{"compound": "monoclinic HfO2", "space_group": "P21/c", "system": "Sr on Hf's site next to interstitial H, charge 0, spin 1/2, about C1 symmetry", "method": "DD-PBE0 on HSE06 geometries", "remark": "this charge is never the stable one", "summed spin population Σρ(H) [electrons]": 0.00, "summed spin population Σρ(Hf) [electrons]": -0.03, "summed spin population Σρ(O) [electrons]": 1.01, "summed spin population Σρ(Sr) [electrons]": 0.02}
{"compound": "ordered Hf₀.₅Zr₀.₅O₂", "space_group": "Pc", "system": "yttrium–hydrogen complex (Y_Hf–Hᵢ), polar orthorhombic phase, Hf and Zr in alternate (001) planes, charge -1, spin 1/2, about C1 symmetry", "method": "DD-PBE0 on HSE06 geometries", "remark": "this charge is never the stable one", "summed spin population Σρ(H) [electrons]": 0.23, "summed spin population Σρ(Hf) [electrons]": 0.06, "summed spin population Σρ(O) [electrons]": 0.27, "summed spin population Σρ(Y) [electrons]": 0.02, "summed spin population Σρ(Zr) [electrons]": 0.42}